DFT results

[HSE] alpha-Al2O3 (R-3c), C on Al's site next to a vacancy of O, net spin 0 μB at charge +1 and 1 μB at charge 0, in a metastable form at charge 0 (remark: one charge is never the lowest (negative U); such values missed their lab check): relaxation energy in charge state +1, from the equilibrium geometry of charge state 0 = 1.66 eV, Huang–Rhys factor in charge state +1, starting from the geometry of charge state 0 = 20, effective phonon energy at charge +1, +1/0 configuration coordinate = 76 meV, relaxation energy in charge state 0, from the equilibrium geometry of charge state +1 = 1.57 eV, Huang–Rhys factor in charge state 0, starting from the geometry of charge state +1 = 21, effective phonon energy at charge 0, +1/0 configuration coordinate = 66 meV
[DD-r²SCAN] Si-I, Sb–Pt complex (SbSi–PtSi), overall spin moment 1 μB when the defect charge is 0, 0 μB when it is -1 (remark: the spin is unsure; such values missed their lab check): relaxation energy in charge state 0, from the equilibrium geometry of charge state -1 = 0.19 eV, Huang–Rhys factor in charge state 0, starting from the geometry of charge state -1 = 14, effective phonon energy at charge 0, 0/-1 configuration coordinate = 13 meV, relaxation energy in charge state -1, from the equilibrium geometry of charge state 0 = 0.16 eV, Huang–Rhys factor in charge state -1, starting from the geometry of charge state 0 = 11, effective phonon energy at charge -1, 0/-1 configuration coordinate = 15 meV
[r²SCAN] rutile GeO2 (P42/mnm), Ag on Ge's site, net spin 1 μB at charge 0 and 2 μB at charge -1 (remark: such values missed their lab check): relaxation energy in charge state 0, from the equilibrium geometry of charge state -1 = 0.74 eV, Huang–Rhys factor in charge state 0, starting from the geometry of charge state -1 = 10, effective phonon energy at charge 0, 0/-1 configuration coordinate = 60 meV, relaxation energy in charge state -1, from the equilibrium geometry of charge state 0 = 0.84 eV, Huang–Rhys factor in charge state -1, starting from the geometry of charge state 0 = 12, effective phonon energy at charge -1, 0/-1 configuration coordinate = 63 meV
[HISS] α-quartz SiO2 (P3_221, no. 154), vacancy–F complex (VO–FO), total spin moment of 0 μB in the +3 charge state and 1 μB in the +2 charge state, with a metastable structure in the +3 charge state (remark: one charge is never the lowest (negative U); the pair isn't bound at some charges; an unsure charge correction; such values missed their lab check): relaxation energy in charge state +3, from the equilibrium geometry of charge state +2 = 2.60 eV, relaxation energy in charge state +2, from the equilibrium geometry of charge state +3 = 3.47 eV
[r²SCAN] HfZrO4 (Pc), Au on Hf's site, net spin 1 μB at charge 0 and 0 μB at charge -1 (remark: such values missed their lab check): relaxation energy in charge state 0, from the equilibrium geometry of charge state -1 = 0.91 eV, Huang–Rhys factor in charge state 0, starting from the geometry of charge state -1 = 27, effective phonon energy at charge 0, 0/-1 configuration coordinate = 27 meV, relaxation energy in charge state -1, from the equilibrium geometry of charge state 0 = 1.07 eV, Huang–Rhys factor in charge state -1, starting from the geometry of charge state 0 = 36, effective phonon energy at charge -1, 0/-1 configuration coordinate = 24 meV